First-principles data

According to r2SCAN+rVV10, a (101)-oriented surface of W5Ir4Ni intermetallic (P4/mmm, no. 123) (10.8 Å thick layer) has a work function of 4.58 eV. At the r2SCAN+rVV10 level, a (311)-oriented surface of L12 Ni3Si (6.3 Å thick layer) shows a work function of 4.83 eV. According to HSE06, the (110) surface of ZrW4Mo5 (P4/mmm) (4.5 Å film) has a work function of 4.49 eV. At the SCAN+rVV10 level, the (001) surface of SrMg4Ag2 (P42/mnm) (6.8 Å film) shows a work function of 3.40 eV. At the PBEsol level, a (10-11)-oriented surface of hcp Al (15.3 Å thick layer) shows a work function of 4.23 eV. Measurements on Al (phase not stated) find a work function of 4.2 eV (average over surfaces). According to r²SCAN, the (101) surface of CaSc4Zn5 (P4/mmm) (13.2 Å film) has a work function of 3.44 eV. At the r²SCAN level, a (001) thin film of Sr2PdIn2 intermetallic (approximately 11 Å thick, indexed in the ordered unit cell, with Ga on the outermost In sites) shows a work function of 2.78 eV. According to r2SCAN+rVV10, a (11-20)-oriented surface of MgLaPd2 intermetallic (R-3m, no. 166) (9.0 Å thick layer) has a work function of 3.62 eV. According to HSE06, a (110)-oriented surface of Ca5Mg4Al intermetallic (P4/mmm, no. 123) (8.2 Å thick layer) has a work function of 3.18 eV. At the HSE06 level, the (010) surface of Au3In2Sb (Cmcm) (7.4 Å film) shows a work function of 4.21 eV. According to r²SCAN, an isolated sheet of ordered Hf0.5Ti0.5Se1.5Te0.5 (Pm, no. 6) (2L) (remark: doubtful) has a work function of 5.14 eV. At the HSE06 level, a (110)-oriented surface of TaMo intermetallic (I4/mmm, no. 139) (8.0 Å thick layer) shows a work function of 3.90 eV. According to r²SCAN, the (100) surface of MgAuZn2 (I-4m2) (10.1 Å film) (remark: doubtful) has a work function of 4.18 eV. At the HSE06 level, a (10-10) thin film of RuCoCu intermetallic (≈9 Å thick, Cu → Ni substitution at the outermost Cu sites) (remark: doubtful) shows a work function of 4.27 eV. At the HSE06 level, a (110)-oriented surface of IrRh intermetallic (Pmmn, no. 59) (8.8 Å thick layer) shows a work function of 5.32 eV. According to r2SCAN+SOC, a (100)-oriented surface of hafnium molybdenum germanide (HfMoGe) (Pnma, no. 62) (10.4 Å thick layer) has a work function of 3.26 eV. At the PBEsol level, a (100)-oriented surface of ZrPd2Cu intermetallic (Pmmn, no. 59) (4.6 Å thick layer) shows a work function of 4.66 eV. According to r²SCAN, a (001) thin film of magnesium copper phosphide (MgCu4P2) (approximately 9 Å thick, indexed in the ordered unit cell, with Ca on the outermost Mg sites) has a work function of 4.19 eV. According to HSE06, a (10-11) thin film of tungsten telluride (W3Te4) (≈14 Å thick, Te → Se substitution at the outermost Te sites) has a work function of 5.02 eV. According to N12, the (10-10) surface of PtAl4Si (R-3m) (4.9 Å film) has a work function of 3.96 eV. According to r²SCAN, a (0001)-oriented surface of Mn2PtNi9 intermetallic (P-3m1, no. 164) (6.1 Å thick layer) has a work function of 4.85 eV. According to BLYP, a (110)-oriented surface of MgScNiCu intermetallic (F-43m, no. 216) (8.8 Å thick layer) has a work function of 3.19 eV. According to r2SCAN+rVV10, the (001) surface of Pd2Te (I4/mmm) (16.5 Å film) has a work function of 4.22 eV. According to r²SCAN, a (11-20) thin film of RhCo3Pt intermetallic (≈8 Å thick, Rh → Cu substitution at the outermost Rh sites) has a work function of 4.68 eV.